Simulation summary

AM05 run on MnNi [P4/mmm], on the lattice of MnPd finished: magnetic moment = 0.0 μB per atom
DFT (LDA) run on Co5Ni [Cmmm], +1.6% uniaxial strain along [100], other dimensions held finished: magnetic moment = 1.4 μB per atom